## Fr2NaBi (space group P63/mmc)
r²SCAN+rVV10 results
electron density of states mass: 0.092 m_e
effective density of conduction states at 300 K: 7e+17 per cm³
distance to the next conduction band: 1.58 eV
hole mass: 3.1 m_e
hole density of states mass: 7.5 m_e
effective density of valence states at 300 K: 5.2e+20 per cm³

## monoclinic InNbO5Sr (space group C2/c, No. 15)
r²SCAN results
electron density of states mass: 0.61 m_e
effective density of conduction states at 300 K: 1.2e+19 per cm³
distance to the next conduction band: 0.26 eV
hole mass: 3.0 m_e
hole density of states mass: 5.1 m_e
effective density of valence states at 300 K: 2.9e+20 per cm³

## CoTa2O6 (space group P321)
r²SCAN+U results
electron density of states mass: 6.2 m_e
effective density of conduction states at 300 K: 3.9e+20 per cm³
distance to the next conduction band of its spin: 0.05 eV
distance to the conduction bottom of the other spin: 0.01 eV
hole mass: 9.5 m_e
hole density of states mass: 9.6 m_e

## α-MnS (space group Fm-3m)
r²SCAN results
electron density of states mass: 4.1 m_e
effective density of conduction states at 300 K: 2.1e+20 per cm³
distance to the next conduction band of its spin: 0.86 eV
hole mass: 0.44 m_e
hole density of states mass: 0.89 m_e
effective density of valence states at 300 K: 2.1e+19 per cm³

## spinel Se4Y2Zn
r²SCAN+rVV10 results
electron density of states mass: 0.21 m_e
effective density of conduction states at 300 K: 2.4e+18 per cm³
distance to the next conduction band: 1.39 eV
hole mass: 0.79 m_e
hole density of states mass: 1.8 m_e
effective density of valence states at 300 K: 6e+19 per cm³

## tetragonal MgNi2Sb2Zr (space group I-42d, No. 122)
r²SCAN results
electron density of states mass: 1.8 m_e
effective density of conduction states at 300 K: 6e+19 per cm³
distance to the next conduction band: 0.00 eV
hole mass: 0.44 m_e
hole density of states mass: 0.40 m_e
effective density of valence states at 300 K: 6.4e+18 per cm³

## monoclinic F3O5V3 (space group Cc, No. 9)
r²SCAN+U results
electron density of states mass: 2.0 m_e
effective density of conduction states at 300 K: 7.1e+19 per cm³
distance to the next conduction band of its spin: 0.25 eV
distance to the conduction bottom of the other spin: 0.66 eV
hole mass: 5.0 m_e
hole density of states mass: 6.7 m_e

## tetragonal CdCl4KRb (space group I4mm, No. 107)
r²SCAN+rVV10 results
electron density of states mass: 0.53 m_e
effective density of conduction states at 300 K: 9.7e+18 per cm³
distance to the next conduction band: 1.90 eV
hole mass: 1.9 m_e
hole density of states mass: 4.7 m_e
effective density of valence states at 300 K: 2.5e+20 per cm³